First-principles data

Task: estimate the r²SCAN result for BaPd4Al8 [No. 139].
Answer: n(Ba 5p) per atom summed over filled states 5.9, occupied Ba 5p band center relative to the Fermi level -13.04 eV, n(Pd 4d) per atom summed over filled states 9.3, occupied Pd 4d band center relative to the Fermi level -3.88 eV, n(Al 3p) per atom summed over filled states 2.2 and occupied Al 3p band center relative to the Fermi level -3.59 eV

Task: estimate the r2SCAN+U result for Cs3MnO4 [No. 44].
Answer: n(Cs 5p) per atom summed over filled states 5.9, Cs 5p-band center vs. VBM (occupied states) -8.34 eV, n(Mn 3d) per atom summed over filled states 4.8, Mn 3d-band center vs. VBM (occupied states) -4.15 eV, n(O 2p) per atom summed over filled states 5.0 and O 2p-band center vs. VBM (occupied states) -2.64 eV